First-principles data

rhombohedral magnesium telluride (R-3m), Bi substituting for Te (Bi_Te), sublattice concentration 1/14 by r²SCAN+D3(BJ) → lattice constant a 4.645 Å, lattice constant c 21.09 Å, mean distance from the doped site to its 4 nearest neighbours 2.892 Å, change in volume per atom -0.070 %
monoclinic BaTi2AlO6 (Cm) by r²SCAN → lattice constant a 9.143 Å, lattice constant b 5.619 Å, lattice constant c 5.306 Å